First-principles data

Fr2AgAu5S4 (space group P-1)
functional: BEEF-vdW
effective mass of electrons: 0.45 m0

Sr2CaZn2P4 (space group C2/m)
functional: MACE-MPA-0 (machine-learned potential)
ΔEf: -0.87 eV/atom

Sc2InAlN4 (space group R-3m), ε_biax = -0.75% in the (0001) plane
functional: DFT (PBEsol)
E(ε) − E(0): 2.017 meV atom⁻¹
average in-plane stress (σxx + σyy)/2 (tensile > 0): -3.795 GPa

InAl4N2P3 (space group R3m)
functional: DFT (PBEsol)
lowest zone-center optical phonon frequency (negative if imaginary): 56.68 1/cm

Mg3CdSSeTe2 (space group Cm), P = 3 GPa
functional: DFT (PBEsol)
εs: 8.1

SrCaCdAsSb (space group Cmc21), uniaxially strained by +1% along [100]
functional: MACE-MPA-0 (machine-learned potential)
lowest zone-center optical phonon frequency (negative if imaginary): 43.70 1/cm

InAl5P6 (space group R3)
functional: PBEsol+D3(BJ)
calculated min. direct gap: 2.118 eV

delta-AuSn (space group P63/mmc), under biaxial strain of +2.4% in the (0001) plane, other dimensions fixed
functional: vdW-DF
average DOS within approximately ±0.2 eV of the Fermi level: 0.408 states/eV per atom
mean Fermi velocity ⟨vF⟩: 10.08 10⁵ m/s
average in-plane stress (σxx + σyy)/2 (tensile > 0): 2.377 GPa

W3Ta8Mo (space group Immm)
functional: r2SCAN meta-GGA
cell volume per atom: 17.2 Å3/atom

BaAgInGa2 (space group Imm2)
functional: r2SCAN meta-GGA
ΔEf: -0.42 eV/atom

VRhIn (space group P4/nmm)
functional: PET-MAD-S 1.6 (machine-learned potential)
cell volume per atom: 16.3 Å3/atom

CuAgPb2N2O2 (space group Pm)
functional: PBEsol+D3(BJ)
calculated bandgap energy: 0.00 eV